Simulation summary

gaseous BMe2(SiMe3), name: dimethyl(trimethylsilyl)borane | ωB97X-D3(BJ) | B-C distance (center to ligand): 1.571 Å | B-Si distance: 2.028 Å | C-B-C angle: 120 degrees | smallest C-B-Si angle: 119 degrees | largest C-B-Si angle: 122 degrees
gaseous MoCl(CO)4, name: tetracarbonylchloromolybdenum | binary-encounter-Bethe (BEB) theory on G0W0 levels//ωB97X-D3(BJ) (remark: not checked against measurements) | electron-impact ionization rate coefficient (Maxwellian electrons, kT = 2 eV): 7.3e-16 m³/s | electron-impact ionization rate coefficient (Maxwellian electrons, kT = 3 eV): 4.9e-15 m³/s | electron-impact ionization rate coefficient (Maxwellian electrons, kT = 5 eV): 2.8e-14 m³/s | electron-impact ionization rate coefficient (Maxwellian electrons, kT = 10 eV): 1.4e-13 m³/s
amorphous In-Ga-Zn oxide (In:Ga:Zn = 1:1:2), Ga atom (neighbours O at 1.86, 1.86, 1.86 and 1.97 Å; nearest metal Ga at 2.83 Å; 3.33 Å from the defect) at an O vacancy (charge +2; the missing O was bonded to 1 Ga and 3 Zn; nearest metals Zn at 1.7 Å, Zn at 2.4 Å, Ga at 2.4 Å, Zn at 3.0 Å and Ga at 3.3 Å) | r²SCAN (remark: such values missed their lab check; a learned potential made the glass; includes a lasting rearrangement of the glass) | quadrupole coupling C_Q of ⁷¹Ga: 37.6 MHz | field-gradient asymmetry η: 0.39
the reaction Co(CO)3(NO)* → Co(CO)2(NO)* + CO* on Si-terminated CoSi2(111) precovered with 3.6 CO per nm², 1.12 nm² cell | r²SCAN+rVV10//rev-vdW-DF2 (remark: the same calculation in rev-vdW-DF2 missed its lab check on clean surfaces' barriers; any barrier to entering the layer is left out) | energy of the transition state relative to the gas-phase reactant: -0.20 eV